Simulation summary

V2Co3Ir3 (Pmmm); r2SCAN meta-GGA; ω_p: 3.76 eV; RMS Fermi velocity: 3.90 ×10⁵ m/s; interconnect figure of merit ρλ: 14.5 ×10⁻¹⁶ Ω m²; lowest Drude plasma frequency: 2.87 eV; maximum Drude plasma frequency: 4.22 eV; resistivity scaling figure of merit ρλ for the best axis: 10.9 ×10⁻¹⁶ Ω m²